Simulation summary

HSE06 gives CuZnHgBSe4 (space group I-4) an electron effective mass m* of 0.13 m₀.
LAK predicts that Cd5BeS3Te3 (space group Cm) (under biaxial strain of -3.6% in the (001) plane) has an electron effective mass m* of 0.17 m₀.
r2SCAN predicts that Mg3TeSe2 (space group Immm) (under biaxial strain of +2% in the (010) plane) has an electron effective mass m* of 0.28 m₀.
r2SCAN+D3(BJ) gives SO3 (space group P-421c) (at 3 GPa) an electron effective mass m* of 0.73 m₀.
mBJ gives C (space group C2/m) (+1% strain applied along the [100] axis) an electron effective mass m* of 0.46 m₀. As measured, unstrained C (diamond, Fd-3m) has an electron mass of 0.386 m_e (single crystal, conductivity, time-resolved cyclotron resonance).
r2SCAN gives CrO (space group P4_2/mmc) (-2.4% (001) biaxial strain, out-of-plane dimension fixed) an electron effective mass m* of 0.84 m₀.
optB88-vdW gives MnTiF6 (space group Fm-3m) (remark: doubtful) an electron effective mass m* of 2.54 m₀.
TM gives CuGa2PS2 (space group I-4m2) (+1.5% strain applied along the [001] axis) an electron effective mass m* of 0.16 m₀.
BLYP predicts that 15R-SiC (space group R3m) (shear strain of +2.25% between the [11-20] and [1-100] directions) has an electron effective mass m* of 0.37 m₀. When unstrained SiC (15R, R3m) is measured, the electron mass is 1 m_e.
rMGGAC predicts that CsSbTe2 (space group R3m) has an electron effective mass m* of 0.21 m₀.
LAK gives LuSiO (space group R-3m) (+3.38% shear strain between [11-20] and [1-100]) an electron effective mass m* of 0.29 m₀.
r2SCAN predicts that C6H5NS3 (space group P2_1/m) (1 GPa) has an electron effective mass m* of 1.59 m₀.
rev-vdW-DF2 predicts that hexagonal HgO (remark: doubtful: the k-points may have missed a band edge, or a crossing of bands) has an electron effective mass m* of 1.79 m₀.
PBEsol gives BaSr2CaS4 (space group Cmmm) (under biaxial strain of -1% in the (001) plane) (remark: doubtful) an electron effective mass m* of 0.41 m₀.
rVV10 gives C4H5BrN2O (space group P-1) (1 GPa) an electron effective mass m* of 3.19 m₀.
PBEsol gives Pb4SSeTe2 (space group Imma) (+1.5% shear strain between [010] and [001]) an electron effective mass m* of 0.11 m₀.
N12 predicts that K2H4CoTe2O10 (space group P-1) has an electron effective mass m* of 1.49 m₀.
PBEsol gives Pb2Mg4SSe5 (space group P3m1) (using the Pb2Cd4SSe5 cell parameters) an electron effective mass m* of 0.80 m₀.
r2SCAN+D3(BJ) predicts that C2H18ZnN2O12S2 (space group P-1) (at 1 GPa) has an electron effective mass m* of 0.79 m₀.
HSE06+D3 predicts that C20H13Br2N (space group P-1) (remark: doubtful) has an electron effective mass m* of 4.40 m₀.
rev-vdW-DF2 gives WSe2 (space group P-6m2) (8 GPa) an electron effective mass m* of 0.44 m₀.
mTASK predicts that CS2 (space group Cmce) (remark: doubtful) has an electron effective mass m* of 2.41 m₀.
PBEsol gives Y4Hf3Zr3O18 (space group Cm) an electron effective mass m* of 0.92 m₀.
r2SCAN predicts that BaLu2PdO5 (space group P4/mbm) has an electron effective mass m* of 1.90 m₀.